First-principles data

The (010) surface of TeSeO4 (Ima2) was studied in DFT (r2SCAN), where its surface energy γ equals 0.42 J m⁻².
Within r2SCAN+rVV10, Ba1 Cl2 (0001) (R-3m, No. 166) is found to have a surface energy γ of 0.24 J m⁻².
Within DFT (r2SCAN), the (20-1) surface of Fe7Al (C2/m) is found to have a surface energy γ of 2.59 J m⁻².
Ca5 Pt1 Si2 (301) (I4/mcm, No. 140) was studied in DFT-PBEsol, where its surface energy γ equals 0.79 J m⁻².
Within DFT (r2SCAN), the (21-30) surface of 4H-Ge (P63/mmc) is found to have a surface energy γ of 1.18 J m⁻². As measured, Ge (Fd-3m) has a surface energy of 1.06 J/m² ({111} implied).
K1 Mo1 Na1 O6 V1 (111) (P4/nmm, No. 129) was studied in DFT (r2SCAN), where its surface energy γ equals 0.75 J m⁻².
The (211) surface of Ba4MgAgSi2 (I4/mcm) was studied in DFT (r2SCAN), where its surface energy γ equals 0.31 J m⁻².
Within DFT (r2SCAN), Be1 Fe6 Si1 (20-21) (P-6m2, No. 187) is found to have a surface energy γ of 2.16 J m⁻².
Cu1 S4 Sc1 Si1 (100) (I-4, No. 82) was studied in DFT (r2SCAN), where its surface energy γ equals 0.38 J m⁻².
Cs1 O2 Sc1 (101) (I-42d, No. 122) was studied in r2SCAN+rVV10 (remark: perhaps lowered by a distortion), where its surface energy γ equals 0.94 J m⁻².
ordered Hf0.25Zr0.75O2 (1-12) (P-1, No. 2) was studied in DFT (r2SCAN), where its surface energy γ equals 1.38 J m⁻².
Within DFT (r2SCAN), Mn4 Nb1 Sb2 Ti1 (103) (P4/mmm, No. 123) is found to have a surface energy γ of 1.16 J m⁻².
As2 Cd1 (110) (I4_122, No. 98) was studied in DFT (r2SCAN), where its surface energy γ equals 0.60 J m⁻².
Within DFT (r2SCAN), O6 Sr3 V1 (110) (Cmc2_1, No. 36) is found to have a surface energy γ of 0.62 J m⁻².
Within DFT (r2SCAN), C5 Ta1 W4 (053) (Amm2, No. 38) is found to have a surface energy γ of 3.69 J m⁻².
Within DFT (r2SCAN), K2 Ni1 P1 (10-10) (P-6m2, No. 187) (nonmagnetic calculation) is found to have a surface energy γ of 0.30 J m⁻².